First-principles data

formula; symmetry; system; method; theoretical bandgap energy [eV]
monoclinic Sn2SeSO10; C2, no. 5; at 3 GPa; SCAN; 3.10
tetragonal Y2ZnIn; P4/mmm, no. 123; -; hybrid DFT (HSE06); 0.00
monoclinic Ge2Sb4SeTe7; Pm, no. 6; -; r²SCAN+rVV10; 0.28
tetragonal Sc2PdSb3; P-4m2, no. 115; +1.5% biaxial strain in the (001) plane; HSEsol; 0.00